- β-Si3N4(0001) with 6.0 OH and 6.0 NH per nm², etch step (*N)2(*NH)Si(OH) + HCl(g) → (*N)2(*NH)SiCl + H2O(g) (HCl replacing OH), 1.50 nm² cell: HSE06-D3(BJ)//r2SCAN+rVV10 (remark: one edge is a state of the slab's back; the surface is metastable, as it has a lower form) calculated gap of the thin slab with its surface states (before the step) 5.02 eV, highest occupied level of the slab (before the step, relative to vacuum) -7.26 eV, lowest unoccupied level of the slab (before the step, relative to vacuum) -2.24 eV, calculated gap of the thin slab with its surface states (at the transition state) 5.02 eV, calculated gap of the thin slab with its surface states (after the step, with any gaseous product gone) 5.01 eV, highest occupied level of the slab (after the step, with any gaseous product gone, relative to vacuum) -7.21 eV
- fluorine-passivated Si(100)-2×1 surface with one fluorine atom on each dimer atom, etch step (*Si)2(*SiF)Si• + XeF2(g) → (*Si)2(*SiF)SiF + XeF(g) (the dangling bond taking F from XeF2), lateral cell size: 1.18 nm²: HSE06-D3(BJ)//r2SCAN+rVV10 (remark: its k-points omit Γ, so the gap may be too wide) calculated gap of the thin slab with its surface states (before the step) 1.44 eV, highest occupied level of the slab (before the step, relative to vacuum) -6.73 eV, lowest unoccupied level of the slab (before the step, relative to vacuum) -5.29 eV, calculated gap of the thin slab with its surface states (after the step, with any gaseous product gone) 1.88 eV, highest occupied level of the slab (after the step, with any gaseous product gone, relative to vacuum) -7.14 eV, lowest unoccupied level of the slab (after the step, with any gaseous product gone, relative to vacuum) -5.26 eV
- α-quartz SiO2(0001) with 9.7 geminal silanols per nm², etch step (*O)Si(OH)3 + HF(g) → *OH + SiF(OH)3(g) (HF breaking the last Si-O back bond; once the site has reacted with 1 H2O), 1.44 nm² cell: HSE06-D3(BJ)//r2SCAN+rVV10 calculated gap of the thin slab with its surface states (before the step) 7.48 eV, highest occupied level of the slab (before the step, relative to vacuum) -8.87 eV, lowest unoccupied level of the slab (before the step, relative to vacuum) -1.39 eV, calculated gap of the thin slab with its surface states (after the step, with any gaseous product gone) 7.42 eV, highest occupied level of the slab (after the step, with any gaseous product gone, relative to vacuum) -9.07 eV, lowest unoccupied level of the slab (after the step, with any gaseous product gone, relative to vacuum) -1.65 eV
- hydrogen-passivated Ge(100)-2×1 surface with one hydrogen atom on each dimer atom, etch step (*Ge)2(*GeH)GeH + HF(g) + HF(g) → (*Ge)2(*GeH)GeF + HF(g) + H2(g) (HF replacing H, with a second HF as the proton's relay), lateral cell size: 1.28 nm²: r2SCAN+rVV10 (remark: its k-points omit Γ, so the gap may be too wide) calculated gap of the thin slab with its surface states (before the step) 1.39 eV, calculated gap of the thin slab with its surface states (at the transition state) 1.28 eV, calculated gap of the thin slab with its surface states (after the step, with any gaseous product gone) 1.39 eV
- (100) surface of Si0.5Ge0.5 in the 2×1 reconstruction with one Cl at each end of every dimer, etch step (*Ge)2(*SiCl)GeCl + HCl(g) → (*Ge)2GeCl2 + *SiHCl (HCl breaking the Ge-Si dimer bond), target Ge bound before the step to Cl at 2.16 Å, Si at 2.47 Å and two Ge neighbours at 2.44 and 2.45 Å, 2.47 Å bond severed, in-plane cell area 1.22 nm²: HSE06-D3(BJ)//r2SCAN+rVV10 (remark: its k-points omit Γ, so the gap may be too wide; one random arrangement of the alloy) calculated gap of the thin slab with its surface states (before the step) 1.89 eV, highest occupied level of the slab (before the step, relative to vacuum) -6.61 eV, lowest unoccupied level of the slab (before the step, relative to vacuum) -4.71 eV, calculated gap of the thin slab with its surface states (at the transition state) 1.79 eV, calculated gap of the thin slab with its surface states (with the products adsorbed) 1.93 eV